Calculated properties

crystal, symmetry, case, experiment, functional, remark, result
monoclinic C4H6, C2/m, biaxially strained by -0.75% in the (001) plane, -, DFT (r2SCAN), doubtful, mh* (harmonic average over directions) 1.284 m0
hexagonal CaInSn intermetallic, P6_3/mmc, -, -, DFT-PBEsol, -, K0 44 GPa
triclinic chromium platinum fluoride (CrPtF6), P-1, -, -, DFT-PBEsol, -, θD from the mean sound velocity 297.3 K
monoclinic Cr2Cu4Al5In3 intermetallic, C2, -, -, v2-sregTM, -, magnetization M 0.45 μB per atom
tetragonal Ti2Mn2Ir2GaAl, P-4m2, -, -, BLYP, -, average DOS within approximately ±0.2 eV of the Fermi level 0.829 states/eV per atom; spin polarization near the Fermi level -89.09 %; maximum local spin moment 1.094 μB
NaYO2, R-3m, -, -, r²SCAN+rVV10, -, conduction-band effective mass 0.88 m0
monoclinic C4H4FN3O, P2_1/c, 6 GPa, -, SCAN, doubtful, conduction-band effective mass 2.88 m0
trigonal NbGeC2, P3m1, biaxially strained by +1% in the (0001) plane, -, DFT-PBEsol, -, volume 13.1 Å3/atom
corundum-type V2O3, R-3c, +1% strain applied along the [11-20] axis, unstrained V2O3 (R-3c): ordered moment 1.2 μB (for V), DFT-PBEsol, -, average DOS within approximately ±0.2 eV of the Fermi level 0.313 states/eV per atom; spin polarization near the Fermi level 30.80 %; maximum local spin moment 1.015 μB
tetragonal gallium telluride (Ga2Te3), I4_1md, -, "Ga2Te3 (α, cubic, F-43m): electron mass 0.39 m_e", hybrid DFT (HSE06), -, conduction-band effective mass 0.34 m0
rhombohedral Sc2AlCo3 intermetallic, R-3m, -, -, hybrid DFT (HSE06), doubtful: it relaxed to a cell whose proportions differ from the given one's by over 8%, C33 254.6 GPa; C44 30.08 GPa; polycrystalline Poisson's ratio ν (Hill average) 0.355; vL (polycrystal) 5.893 km s⁻¹; transverse elastic wave velocity in the polycrystal 2.796 km s⁻¹; θD from the mean sound velocity 389.7 K
cubic indium sulfide (InS), Fm-3m, 1.5 GPa, -, MACE-MPA-0 (machine-learned potential), -, enthalpy difference with respect to the I4/mmm structure 69.65 meV atom⁻¹
tetragonal strontium indium oxide (Sr3In2O6), I4/mmm, -, -, DFT-PBEsol, -, conduction-band effective mass 0.29 m0
monoclinic tin selenide (Sn6Se5), C2/m, -, -, MACE-MPA-0 (machine-learned potential), -, volume 28.2 Å3/atom
tetragonal Fe4IrGa5 intermetallic, P4/mmm, -, -, SevenNet-l3i5 (machine-learned potential), without LO-TO splitting, top zone-centre optical mode 217 1/cm
orthorhombic AgSbSe, Pnma, -0.8% strain applied along the [001] axis, -, hybrid DFT (HSE06), -, first-shell Sb bond distance (max.) 2.886 Å